DFT results

- CuAgGe<sub>2</sub>N<sub>2</sub>O<sub>2</sub> (space group Pm): HSE (remark: doubtful: it includes the strain energy of another functional's geometry) enthalpy of mixing ΔH<sub>mix</sub> from the Pmc21 end members CuGeNO and AgGeNO -8.313 meV atom⁻¹